crystal & space group & case & method & remark & result \\
\hline
amorphous phase of In-Ga-Zn-O with 5:1:3 cation stoichiometry & - & In atom (neighbours O at 2.02, 2.07, 2.08, 2.15 and 2.25 Å; nearest metal In at 3.12 Å), sample 2, generated by quenching, no defect introduced & HSE06 ΔSCF on r2SCAN geometries & not checked against measurements; a learned potential made the glass & In 3d XPS binding energy shift vs. the mean over In atoms in the defect-free film -0.22 eV \\
PtIn & C2/m & r2SCAN-relaxed structure, b < c < a & LAK + Boltzmann transport with a constant relaxation time & the same calculation in r2SCAN missed its lab check on Hall coefficients for a constant mean free path; so anisotropic that a polycrystal's value can lie far from the mean & 295 K ordinary Hall coeff. (low field, avg. over directions, − for electrons, + for holes) 1.64 ×10⁻¹⁰ m³/C \\
TiSi & Pnma & (201) surface, outer planes as cut: Si/TiSi/Ti/Ti at depths of 0.0/0.6/1.2/1.3 Å, axes: 6.5 × 3.6 × 5.0 Å & optB88-vdW//rev-vdW-DF2 & not checked against measurements & surface energy γ 2.4 J m⁻² \\
pair of Pt(111) electrodes separated by amorphous ZrO$_2$ & - & Zr atom (bonded to 6 O at 1.99 to 2.43 Å and 1 Pt at 3.26 Å; 2.9 Å into the amorphous ZrO2 from the electrode's outer plane) in a stack & PBEsol ΔSCF on r2SCAN geometries & atoms' shifts narrowly missed their lab check; one small model of the interface; the shift's zero is unsure by a few tenths of an eV & ΔBE(Zr 3d) vs. the mean in amorphous ZrO$_2$ at 3–5.5 Å from the metal -0.37 eV; Zr 3d BE shift excluding final-state screening, referenced to the mean line of the amorphous ZrO$_2$ region 3 to 5.5 Å from the metal -0.20 eV; ΔBE(Zr 3d) from final-state screening (vs. a-ZrO$_2$ average at 3–5.5 Å from the metal) -0.17 eV \\